compound & symmetry & case & method & remark & result & measured \\
\hline
Cs2SnCl2I2 & I4/mmm & +0.8% biaxial strain in the (100) plane & PET-OMAD-S+D3(BJ) (machine-learned potential) & without LO-TO splitting & ω$_{max}$(Γ) 118 cm-1 & - \\
α-CO & P2$_{1}$3 & pressure: 0.5 GPa & DFT-LDA & - & frequency of the lowest Γ-point optical mode (negative values denote imaginary frequencies) -40.83 cm-1 & - \\
GaAl4SbAs4 & Imm2 & at 6 GPa & PET-OMAD-S (machine-learned potential) & without LO-TO splitting & ω$_{max}$(Γ) 396 cm-1 & - \\
RuNi2Cu & P-6m2 & - & DFT-LDA & - & density of states within about 0.2 eV of the Fermi energy 1.059 states/eV per atom; avg. Fermi velocity v$_{F}$ 3.230 10⁵ m/s & - \\
tetragonal CGe$_{2}$Si$_{5}$ & I-42m & under +2.25% shear between [110] and [001] & GGA-PBEsol & without LO-TO splitting & ω$_{max}$(Γ) 670 cm-1 & - \\
NbPt & P2/m & on the lattice of NbCu & GGA-PBEsol & - & frequency of the lowest Γ-point optical mode (negative values denote imaginary frequencies) 106.4 cm-1 & - \\
monoclinic ordered TaGe$_{0.5}$Si$_{1.5}$ & C2 & - & GGA-PBEsol & - & density of states within about 0.2 eV of the Fermi energy 0.333 states/eV per atom; Voigt–Reuss–Hill shear modulus 111.2 GPa; Young's modulus E in the Hill approximation 275.9 GPa; ħω_p (directional average) 4.189 eV; ρ$_{0λ}$ averaged over transport directions 16.84 10⁻¹⁶ Ω m²; Poisson's ratio ν$_{H}$ in the Hill approximation 0.241 & - \\
tetragonal Al$_{2}$SiS & I-42d & uniaxially strained by +1% along [100] & GGA-PBEsol & - & frequency of the lowest Γ-point optical mode (negative values denote imaginary frequencies) 108.9 cm-1; average lattice thermal conductivity at room temperature 20.70 W/m·K; basal-plane (⊥ c) lattice thermal conductivity at room temperature 21.25 W/m·K; κ$_{L}$ along the c axis at room temperature 19.62 W/m·K; average κ$_{L}$ at room temperature (isotopically pure) 20.84 W/m·K & - \\
tetragonal CdAs$_{2}$ & I4$_{1}$22 & uniaxially strained by -1.6% along [110] & HSE & - & theoretical VBM–CBM gap 0.84 eV & unstrained CdAs2 (I4122): band gap 1.0 eV (approximate value, crystalline) \\
Y2Sc2InN5 & R3m & - & GGA-PBEsol & - & frequency of the lowest Γ-point optical mode (negative values denote imaginary frequencies) 86.29 cm-1 & - \\
tetragonal Nb$_{3}$Ru & P4/mmm & - & PET-OMAD-S (machine-learned potential) & - & atomic volume 16.4 Å³ per atom & - \\
tetragonal Ti$_{2}$TaSi$_{2}$ & P4/mbm & - & AM05 & - & density of states within about 0.2 eV of the Fermi energy 0.431 states/eV per atom & - \\
orthorhombic GaS & Fmm2 & - & SevenNet-l3i5+D3(BJ) (machine-learned potential) & - & formation energy per atom -0.73 eV atom⁻¹ & GaS (P63/mmc): formation enthalpy -194.1 kJ/mol, or -1.006 eV/atom (298 K) \\
Cr3Si-type Mo$_{3}$Sn & - & - & PBEsol+DMFT & - & long-time d-shell moment in the paramagnet (maximum over sites) 0.099 Bohr magnetons; instantaneous d-shell moment (maximum over sites) 1.769 Bohr magnetons; mass enhancement m*/m 1.122 & - \\
trigonal Mg$_{2}$Y$_{3}$Al & P-3m1 & - & r²SCAN+SOC & - & formation energy per atom -0.26 eV atom⁻¹ & - \\
tetragonal Nb$_{8}$Ag & I4/mmm & - & GFN1-xTB (tight binding) & without LO-TO splitting & ω$_{max}$(Γ) 204 cm-1 & - \\